With GW (G₀W₀@r²SCAN), we obtain for SbS2 [C2/m] a calculated band gap of 1.6 eV. Calculations on Ta6W [C2/m] ((010) plane strained biaxially by +4.5%) with TASK yield a calculated band gap of 0.0 eV. Calculations on BaCu2SnGe [I4mm] (+1.2% biaxial strain in the (001) plane) with hybrid DFT (HSE06) yield a calculated band gap of 0.0 eV. With DFT (PBEsol), we obtain for Ba2SrInO [P4/mmm] a calculated band gap of 0.0 eV. Calculations on TaAu2 [Immm] with hybrid DFT (HSE06) yield a calculated band gap of 0.0 eV. Calculations on Mn7Pb [Fm-3m] with TM yield a calculated band gap of 0.0 eV. Calculations on bismuth ferrite [P4mm] (+1.5% uniaxial strain parallel to [100]) with hybrid DFT (HSE06) yield a calculated band gap of 2.9 eV. Calculations on V3Cr3Sb2 [R32] (at 20 GPa) with hybrid DFT (HSE06) yield a calculated band gap of 0.0 eV. Calculations on cubic TlCaF3 with hybrid DFT (HSE06) (remark: doubtful: two programs disagree under PBEsol) yield a calculated band gap of 5.8 eV. Calculations on NbMo2O8 [C2/m] with hybrid DFT (HSE06) yield a calculated band gap of 0.0 eV. Calculations on HgMg4S2Te3 [R3m] with r²SCAN-L yield a calculated band gap of 0.8 eV. Calculations on AuNi2InSn4 [P-3m1] ((11-20) plane strained biaxially by -0.5%) with hybrid DFT (HSE06) yield a calculated band gap of 0.0 eV. Calculations on lanthanum fluoride [P63/mmc] with hybrid DFT (HSE06) yield a calculated band gap of 9.5 eV. Experiment gives LaF3 (P-3c1) a band gap of 9.7 eV. With WC, we obtain for Hf2V3Co [R-3m] (at p = 15 GPa) a calculated band gap of 0.0 eV. With GW (G₀W₀@PBEsol), we obtain for Sr2OTe [P4/nmm] a calculated band gap of 3.2 eV. Calculations on TiNi6Al [Pmm2] (keeping the TiCu6Al lattice) with hybrid DFT (HSE06) yield a calculated band gap of 0.0 eV.